ordered Hg₀.₄Zn₀.₆S (R3m) was studied in HSE06, where its lattice constant a equals 3.961 Å, its lattice constant c equals 49.13 Å, its density equals 5.654 g/cm³, its mean distance to the nearest neighbour equals 2.389 Å, its shortest distance from S to its first shell of neighbours equals 2.335 Å and its longest distance from S to its first shell of neighbours equals 2.526 Å.
spinel ZnGa₂O₄ was studied in r²SCAN, where its lattice constant a equals 8.328 Å, its density equals 6.183 g/cm³ and its mean distance to the nearest neighbour equals 1.976 Å. Measurements on it find a = 8.334 Å (spinel, single crystal, 298 K) and a density of 6.08 g/cm³ (spinel, X-ray density).
BiCrF₆ (R3̄) was studied in r²SCAN (remark: doubtful: two programs disagree under PBEsol), where its lattice constant a equals 5.267 Å.
Within r²SCAN, BaSrPdAg (Amm2) (+1% (001) biaxial strain) is found to have a lattice constant a of 4.820 Å, a lattice constant b of 4.484 Å, a lattice constant c of 11.70 Å, a density of 5.768 g/cm³, a mean distance to the nearest neighbour of 3.083 Å and a shortest distance from Sr to its first shell of neighbours of 3.240 Å.
MgPd₅Al₄ (P4/mmm) was studied in r²SCAN, where its lattice constant a equals 3.058 Å, its lattice constant c equals 15.57 Å, its density equals 7.577 g/cm³ and its mean distance to the nearest neighbour equals 2.634 Å.
YLuO₃ (Pnma) (+4.5% (001) biaxial strain) was studied in r²SCAN, where its lattice constant a equals 6.117 Å, its lattice constant b equals 8.626 Å, its lattice constant c equals 5.371 Å, its density equals 7.309 g/cm³, its mean distance to the nearest neighbour equals 2.200 Å and its shortest distance from Y to its first shell of neighbours equals 2.222 Å.
TiPtS₂Se₂ (P3m1) was studied in r2SCAN+D3(BJ), where its lattice constant a equals 3.556 Å, its lattice constant c equals 11.29 Å, its density equals 6.246 g/cm³, its mean distance to the nearest neighbour equals 2.449 Å, its shortest distance from Se to its first shell of neighbours equals 2.471 Å and its longest distance from Se to its first shell of neighbours equals 2.578 Å.
NiAs-type ScTe (+2% (112̄0) biaxial strain) was studied in r²SCAN, where its lattice constant a equals 4.181 Å, its lattice constant c equals 7.062 Å, its density equals 5.464 g/cm³, its mean distance to the nearest neighbour equals 2.965 Å, its shortest distance from Sc to its first shell of neighbours equals 2.965 Å and its longest distance from Sc to its first shell of neighbours equals 2.988 Å. As measured, unstrained ScTe (NiAs type, P63/mmc) has a = 4.12, c = 6.748 Å. As measured, unstrained ScTe (hexagonal, P63/mmc) has a density of 5.65 g/cm³ (298 K).